We ran r2SCAN+rVV10 on a Ta (111) (Im-3m)/RbTmS<sub>2</sub> (0001) (R-3m) stack, coincidence cell 2 (remark: this method failed a lab check: work of separation) and found that its work of separation is 0.310 J/m².
When an AlInN<sub>2</sub> (110) (Pmc2<sub>1</sub>) [wurtzite (10-10)]/Cs<sub>2</sub>S (101) (Pnma) stack is calculated with r2SCAN+rVV10, the work of separation is 0.943 J/m², the shortest distance across is 2.45 Å and the interface dipole is 2.10 eV.
When Cmc21 HfGeTe4(010) on Fm-3m Rb2S(110) is calculated with r2SCAN+rVV10, the work of separation is 0.353 J/m², the shortest distance across is 2.45 Å and the interface dipole is 1.63 eV.
When a FeB (210) (Pnma)/Al (100) (Fm-3m) stack is calculated with r2SCAN+rVV10, the work of separation is 2.96 J/m², the shortest distance across is 2.14 Å and the contact potential is 0.839 eV.
When a MoC (10-10) (P-6m2)/Al (111) (Fm-3m) stack is calculated with r2SCAN+rVV10, the work of separation is 3.79 J/m², the shortest distance across is 1.99 Å and the contact potential is 1.28 eV.
We ran r2SCAN+rVV10 on a BeO (11-20) (P6<sub>3</sub>mc)/ErAuSn (110) (F-43m) stack and found that its work of separation is 0.678 J/m², its shortest distance across is 2.39 Å and its interface dipole is -0.616 eV.
We ran r2SCAN+rVV10 on P-3m1 Pr2O2Se(01-11) on Cmc21 Rb2S3(100) and found that its work of separation is 0.387 J/m², its shortest distance across is 2.80 Å and its interface dipole is 0.150 eV.
We ran r2SCAN+rVV10 on R-3m Sb2Te3(0001) on P21/c As2S3(010) and found that its work of separation is 0.264 J/m², its shortest distance across is 3.38 Å and its interface dipole is -0.137 eV.
We ran r2SCAN+rVV10 on a NaAlF<sub>4</sub> (010) (Cmcm)/Ge (111) (Fd-3m) stack and found that its work of separation is 0.199 J/m², its shortest distance across is 3.02 Å and its interface dipole is -0.0719 eV.
When an InGa<sub>3</sub>N<sub>4</sub> (010) (Cm) [wurtzite (11-20)]/SrTiN<sub>2</sub> (001) (P4/nmm) stack is calculated with r2SCAN+rVV10, the work of separation is 2.14 J/m², the shortest distance across is 2.20 Å and the interface dipole is 3.57 eV.
We ran r2SCAN+rVV10 on P4/nmm TaMoN(001) on F-43m CdS(110), fit 2 (remark: this method failed a lab check: work of separation) and found that its work of separation is 0.914 J/m².
When a Sc<sub>2</sub>C (0001) (P-3m1)/CuInO<sub>2</sub> (11-20) (R-3m) stack, coincidence cell 2 is calculated with r2SCAN+rVV10 (remark: this method failed a lab check: work of separation), the work of separation is 4.13 J/m².